r2SCAN ΔSCF on r2SCAN+rVV10 geometries run on HfO2(-111) (monoclinic, fluorinated, F coverage 18.3 nm⁻²), P atom (bonded to 3 H, and to Hf of the surface) of intact adsorbed PH3, surface coverage 0.76 nm⁻² (remark: its lab check passed, but had no case like this; the surface is metastable, as it has a lower form; a bond of the surface opens) finished: P 2p3/2 core-level binding energy (CLBE, from the surface's pre-adsorption vacuum level, aligned to one measured peak) = 137.48 eV